Computed values

Q: What does PBEsol give for a sheet of NbPtSe2Te2?
A: The average nearest-neighbor distance is 2.586 Å, the geometric thickness (center to center of the outermost atoms) is 3.697 Å, the a is 3.625 Å, the cell parameter along the b axis is 6.129 Å and the average Nb-site bond length (8 nearest neighbors) is 2.770 Å.

Q: What does r2SCAN give for tetragonal PdGa₅ in I4/mcm (+4.5% shear strain between [110] and [001])?
A: The average nearest-neighbor distance is 2.585 Å, the minimum first-shell distance around Pd is 2.482 Å and the longest Pd–X distance (X = first-shell neighbor) is 2.732 Å.

Q: What does r2SCAN give for tetragonal Ba₄Co₄SiGe₃ in I4mm (+1% biaxial strain in the (001) plane, other dimensions held)?
A: The average nearest-neighbor distance is 2.632 Å, the minimum first-shell distance around Ge is 2.339 Å and the longest Ge–X distance (X = first-shell neighbor) is 2.341 Å.

Task: estimate the r2SCAN result for Au3BiTe4 in C2/m (on the lattice of Ag3BiTe4).
Answer: average nearest-neighbor distance 2.827 Å and mean radius of the first coordination shell around the gold site 2.873 Å

Q: What does PBEsol give for tetragonal Ni₄Pd₃ in I4/mmm (on the lattice of Ni4Ag3)?
A: The average nearest-neighbor distance is 2.538 Å and the average Pd-site bond length (12 nearest neighbors) is 2.712 Å.

Task: estimate the r2SCAN result for Li2MgY3S6 in C2/m (+1.5% shear strain between [001] and [010]).
Answer: average nearest-neighbor distance 2.669 Å, minimum first-shell distance around S 2.628 Å and longest S–X distance (X = first-shell neighbor) 2.770 Å

Task: estimate the PBEsol result for cubic La₃InO in Pm-3m (on the lattice of Gd3InO).
Answer: average nearest-neighbor distance 2.586 Å and average La-site bond length (2 nearest neighbors) 2.388 Å

Q: What does r2SCAN+D3(BJ) give for trigonal HfTi₂S₄Se₂ in P-3m1 (on the lattice of HfZr2S4Se2)?
A: The average nearest-neighbor distance is 2.527 Å and the average Ti-site bond length (6 nearest neighbors) is 2.539 Å.

Q: What does PBEsol give for cubic MnAu₂Sn in Fm-3m (+1.5% uniaxial strain along [111], other dimensions held)?
A: The average nearest-neighbor distance is 2.859 Å, the minimum first-shell distance around Mn is 2.857 Å and the longest Mn–X distance (X = first-shell neighbor) is 2.910 Å.

Task: estimate the PBEsol result for tetragonal U₂Pt₂Sn in P4/mbm (+1.5% shear strain between [100] and [001]).
Answer: average nearest-neighbor distance 2.833 Å, minimum first-shell distance around U 2.795 Å and longest U–X distance (X = first-shell neighbor) 2.977 Å

Q: What does PBEsol give for wurtzite aluminum phosphide (-2.25% biaxial strain in the (0001) plane, other dimensions held)?
A: The average nearest-neighbor distance is 2.327 Å, the minimum first-shell distance around P is 2.327 Å and the longest P–X distance (X = first-shell neighbor) is 2.349 Å.

Q: What does r2SCAN give for cubic Nb₇Ru in Im-3m (+4.5% uniaxial strain along [001], other dimensions held)?
A: The average nearest-neighbor distance is 2.863 Å, the minimum first-shell distance around Ru is 2.863 Å and the longest Ru–X distance (X = first-shell neighbor) is 2.863 Å.

Task: estimate the HSE06 result for tetragonal NaClF in I4/mmm (-1.6% biaxial strain in the (110) plane) (remark: doubtful: the cell may not be fully relaxed).
Answer: average nearest-neighbor distance 2.187 Å and minimum first-shell distance around Na 2.287 Å

Q: What does r2SCAN give for orthorhombic MgRuAl in Amm2 (on the lattice of MgRuGa)?
A: The average nearest-neighbor distance is 2.610 Å and the average Al-site bond length (10 nearest neighbors) is 2.715 Å.

Task: estimate the r2SCAN+D3(BJ) result for monoclinic NbZnI₄ in C2/m (on the lattice of NbCdI4).
Answer: average nearest-neighbor distance 2.846 Å and average Zn-site bond length (6 nearest neighbors) 2.961 Å

Q: What does r2SCAN give for MAX-phase Ti₂AlN (+1.5% biaxial strain in the (11-20) plane, other dimensions held)?
A: The average nearest-neighbor distance is 2.283 Å, the minimum first-shell distance around Al is 2.864 Å and the longest Al–X distance (X = first-shell neighbor) is 3.015 Å.

Q: What does PBEsol give for Ag2Cu4Pd3Sn3 in P3m1 (on the lattice of Ag2Cu4Ni3Sn3)?
A: The average nearest-neighbor distance is 2.589 Å and the average Pd-site bond length (14 nearest neighbors) is 2.835 Å.

Q: What does PBEsol give for tetragonal FeRuPt₄Ni₄ in P4mm (+1.5% biaxial strain in the (110) plane, other dimensions held)?
A: The average nearest-neighbor distance is 2.592 Å, the minimum first-shell distance around Ru is 2.696 Å and the longest Ru–X distance (X = first-shell neighbor) is 2.718 Å.

Q: What does PBEsol give for NaFeH3 in P63/mmc (spins up-down-up-down)?
A: The average nearest-neighbor distance is 1.854 Å.

Task: estimate the HSE06+D3 result for rhombohedral CH₆F₆N₃As in R-3m (on the lattice of CH6F6N3P).
Answer: average nearest-neighbor distance 1.326 Å and average As-site bond length (6 nearest neighbors) 1.739 Å

Task: estimate the PBEsol result for cubic ZrRuOsAl in F-43m (on the lattice of ZrRuFeAl).
Answer: average nearest-neighbor distance 2.650 Å and average Os-site bond length (8 nearest neighbors) 2.650 Å

Q: What does HSE06 give for trigonal Na₂SrMnP₂O₈ in P-3m1 (on the lattice of Na2BaMnP2O8)?
A: The average nearest-neighbor distance is 1.769 Å and the average Sr-site bond length (6 nearest neighbors) is 2.709 Å.

Q: What does r2SCAN give for tetragonal W₃CrO₁₂ in I4mm (on the lattice of W3MoO12)?
A: The average nearest-neighbor distance is 1.794 Å and the average Cr-site bond length (5 nearest neighbors) is 1.804 Å.

Task: estimate the HSE06 result for Ag2POF5 in Imm2 (on the lattice of Ag2AsOF5).
Answer: average nearest-neighbor distance 1.761 Å and average P-site bond length (6 nearest neighbors) 1.646 Å